DFT results

| Formula | Case | Functional | Result |
|---|---|---|---|
| gaseous MgCpBr | name: bromo(cyclopentadienyl)magnesium | ωB97M-V//ωB97X-D3(BJ) | Mg 3s AO contribution to the excess-electron MO (optimized anion) 67 %; Br 4p AO contribution to the excess-electron MO (optimized anion) 8 %; fraction of the relaxed anion's excess-electron orbital outside the occupied free-atom shells 20 %; root-mean-square orbital radius r_rms of the excess electron (relaxed anion) 2.5 Å |
| gaseous Mg(NHMe)2 | name: bis(methylamido)magnesium | ωB97M-V//ωB97X-D3(BJ) | Mg 3s AO contribution to the excess-electron MO (optimized anion) 50 %; N 2s AO contribution to the excess-electron MO (optimized anion) 6 %; N 2p AO contribution to the excess-electron MO (optimized anion) 4 %; fraction of the relaxed anion's excess-electron orbital outside the occupied free-atom shells 37 %; root-mean-square orbital radius r_rms of the excess electron (relaxed anion) 2.8 Å |
| gaseous MgF | name: magnesium monofluoride | ωB97M-V//ωB97X-D3(BJ) | Mg 3s AO contribution to the excess-electron MO (optimized anion) 82 %; fraction of the relaxed anion's excess-electron orbital outside the occupied free-atom shells 13 %; root-mean-square orbital radius r_rms of the excess electron (relaxed anion) 2.3 Å |
| gaseous MgF(OH) | name: fluoro(hydroxo)magnesium | ωB97M-V//ωB97X-D3(BJ) | Mg 3s AO contribution to the excess-electron MO (optimized anion) 58 %; O 2p AO contribution to the excess-electron MO (optimized anion) 4 %; fraction of the relaxed anion's excess-electron orbital outside the occupied free-atom shells 33 %; root-mean-square orbital radius r_rms of the excess electron (relaxed anion) 2.7 Å |
| gaseous MgF2 | name: magnesium difluoride | ωB97M-V//ωB97X-D3(BJ) | Mg 3s AO contribution to the excess-electron MO (optimized anion) 63 %; F 2p AO contribution to the excess-electron MO (optimized anion) 5 %; fraction of the relaxed anion's excess-electron orbital outside the occupied free-atom shells 30 %; root-mean-square orbital radius r_rms of the excess electron (relaxed anion) 2.5 Å |
| gaseous MgCp(SMe) | name: (cyclopentadienyl)(methanethiolato)magnesium | ωB97M-V//ωB97X-D3(BJ) | Mg 3s AO contribution to the excess-electron MO (optimized anion) 58 %; S 3p AO contribution to the excess-electron MO (optimized anion) 9 %; fraction of the relaxed anion's excess-electron orbital outside the occupied free-atom shells 26 %; root-mean-square orbital radius r_rms of the excess electron (relaxed anion) 2.7 Å |
| gaseous MgClI | name: chloroiodomagnesium | ωB97M-V//ωB97X-D3(BJ) | Mg 3s AO contribution to the excess-electron MO (optimized anion) 61 %; I 5p AO contribution to the excess-electron MO (optimized anion) 10 %; Cl 3p AO contribution to the excess-electron MO (optimized anion) 6 %; fraction of the relaxed anion's excess-electron orbital outside the occupied free-atom shells 20 %; root-mean-square orbital radius r_rms of the excess electron (relaxed anion) 2.4 Å |
| gaseous MgBr(OH) | name: bromo(hydroxo)magnesium | ωB97M-V//ωB97X-D3(BJ) | Mg 3s AO contribution to the excess-electron MO (optimized anion) 62 %; Br 4p AO contribution to the excess-electron MO (optimized anion) 7 %; fraction of the relaxed anion's excess-electron orbital outside the occupied free-atom shells 24 %; root-mean-square orbital radius r_rms of the excess electron (relaxed anion) 2.4 Å |